We ran r2SCAN on an O vacancy with added H and F near the a-SiO2/a-InGaZnO4 interface (model 2) (2.3 Å into the amorphous InGaZnO4 from interface 1) (remark: one site in one model; shallow levels aren't counted) and found that its stable charge q between the valence and conduction band edges of a-InGaZnO4 is 2 e.